Relaxed structures from a DFT study of the gas-phase oxidative addition PtCl2(CO) + HF → PtHCl2F(CO)

They can include metastable forms and fragments. Learned potentials proposed many of the starting structures.

A free molecule (1 C, 2 Cl, 1 F, 1 H, 1 O and 1 Pt atoms, singlet), relaxed in ωB97X-D3(BJ):
7
pbc="F F F"
Pt -0.112 -0.425 0.19
C -0.33 1.169 -0.828
O -0.463 2.108 -1.431
Cl -1.043 0.596 2.01
Cl 0.701 -1.503 -1.651
F -0.005 -2.045 1.171
H 1.253 0.101 0.539

The reactants' complex (1 C, 2 Cl, 1 F, 1 H, 1 O and 1 Pt atoms, singlet), relaxed in ωB97X-D3(BJ):
7
pbc="F F F"
Pt -0.078 0.086 0.154
C -0.63 1.34 -1.033
O -0.976 2.123 -1.774
Cl 1.025 -1.312 -1.308
Cl -1.062 1.219 1.851
F 0.66 -1.507 1.436
H 1.061 -1.948 0.673
